Calculated properties

Formula, System, Theory, Remark, Initial-state ΔBE(O 1s) vs. the O mean in the defect-free film [eV], Initial-state oxygen 1s core-electron binding energy minus that of the same atom without the defect [eV]
amorphous InGaZnO4, "O atom (bonded to 1 In, 1 Ga and 2 Zn; 3.85 Å from the defect) at interstitial H (charge -1; as a hydroxyl; nearest metals Zn at 2.4 Å, Zn at 2.5 Å, Ga at 2.5 Å, Ga at 2.5 Å and In at 2.8 Å)", r²SCAN, "not checked against measurements; a learned potential made the glass; metals trap two of the electrons, and in HSE06 such forms are almost never as stable as charge +1; without the cell's charged background, about 0.2 eV higher per unit of positive charge; with the core hole its sign may differ", 0.16, 0.00